Computed values

Q: What does MACE-MPA-0 (machine-learned potential) give for NbW3Al4 [Pm, #6]?
A: The lowest optical phonon frequency at Γ (imaginary shown as negative) is 65.36 cm^-1.

Q: What does DFT-r2SCAN give for TaVCo2Sb2 [P-4m2, #115]?
A: The lowest optical phonon frequency at Γ (imaginary shown as negative) is 74.21 cm^-1.

Task: estimate the EAM (force field) result for TaMo3 [Immm, #71] (+4.5% shear deformation between [010] and [001]).
Answer: lowest optical phonon frequency at Γ (imaginary shown as negative) 133.2 cm^-1

Q: What does DFT-PBEsol give for La2PdIrMg4 [Amm2]?
A: The lowest optical phonon frequency at Γ (imaginary shown as negative) is 62.02 cm^-1.

Task: estimate the DFT-r2SCAN result for ordered In0.75Al0.25As0.5Sb0.5 [Pmm2, #25] (+2% strain applied along the [010] axis).
Answer: lowest optical phonon frequency at Γ (imaginary shown as negative) 38.48 cm^-1

Task: estimate the DFT-PBEsol result for HfAg [Pmma, #51].
Answer: lowest optical phonon frequency at Γ (imaginary shown as negative) 56.06 cm^-1, λ 0.470 and electron MFP at 300 K 3.737 nm

Task: estimate the DFT-r2SCAN result for BaIrPdO6 [P312] (-2.4% biaxial strain in the (0001) plane, other dimensions held).
Answer: lowest optical phonon frequency at Γ (imaginary shown as negative) 95.06 cm^-1

Task: estimate the PET-OMAD-S (machine-learned potential) result for Cu4AlGaS6 [Cm] (+2.4% biaxial strain in the (001) plane, other dimensions held).
Answer: lowest optical phonon frequency at Γ (imaginary shown as negative) 64.16 cm^-1

Task: estimate the PET-OMat-S (machine-learned potential) result for IrNi7 [Fm-3m, #225].
Answer: lowest optical phonon frequency at Γ (imaginary shown as negative) 104.0 cm^-1

Task: estimate the DFT-r2SCAN result for CaAgSbO4 [I-4, #82] (with the lattice vectors of CaAgAsO4).
Answer: lowest optical phonon frequency at Γ (imaginary shown as negative) 53.19 cm^-1, relative permittivity εr (electronic contribution, averaged over directions) 3.275 and n_avg (long-wavelength limit, mean over directions) 1.810

Q: What does DFT-HSE06 give for YCo4Ga [F-43m] (-2% uniaxial strain along [001])?
A: The lowest optical phonon frequency at Γ (imaginary shown as negative) is 102.0 cm^-1.

Q: What does DFT-PBEsol give for ordered MgMnSi0.75Ge0.25 [I4mm, #107] (remark: not the ground state)?
A: The lowest optical phonon frequency at Γ (imaginary shown as negative) is 114.0 cm^-1.